First-principles data

| Formula | Space group | Case | Method | Remark | Result | measured |
|---|---|---|---|---|---|---|
| bronze-phase TiO2 | - | - | SevenNet-0+D3(BJ) (machine-learned potential) | - | formation energy -3.10 eV per atom | TiO2 (phase not stated): formation enthalpy = -944.7 kJ/mol, or -3.264 eV/atom (298 K) |
| tetragonal LaOCl | P4/nmm | - | PBE | - | lattice parameter a 4.132 Å; lattice parameter c 6.995 Å; density 5.293 g/cm³; mean nearest-neighbour distance 2.664 Å; separation of the closest pair of atoms 2.396 Å | a = 4.119, c = 6.883 Å (PbFCl type), density = 5.41 g/cm³ (PbFCl type, X-ray density from lattice constants, X-ray diffraction) |
| rock-salt TiN(001) slab | Fm-3m, no. 225 | film thickness 6.4 Å | LDA (VWN) | - | density of states N(E) averaged over approximately E_F ± 0.2 eV 0.404 states/eV per atom | - |
| wurtzite MgO | P63mc | neutral O vacancy, 36-atom cell | PBEsol | - | avg. 1NN radial relaxation around the defect (+ outward, − inward) 0.003 Å; greatest distance moved by any host atom 0.040 Å | - |
| Hg4ZnS5 | R3m | (11-20) surface, 4.2 Å film | LDA | - | VBM depth below vacuum 5.88 eV | - |
| zinc-blende InSb(110) slab | F-43m, no. 216 | film thickness 6.8 Å | HSE06 | - | VBM depth below vacuum 4.92 eV | ionisation energy = 4.77 eV (single crystal, (110) face, photoelectric threshold) |
| K4NaCl5 | I4/m | neutral H interstitial, 30-atom cell | PBEsol | - | greatest distance moved by any host atom 0.024 Å | - |
| Bi4Sb4Se5STe6 | Pm, no. 6 | - | LDA | doubtful: it includes the strain energy of another functional's geometry | energy of mixing ΔE_mix (reference states: Bi2Sb2S3Te3 and Bi2Sb2Se3Te3, both in space group R3m) 4.059 meV/atom | - |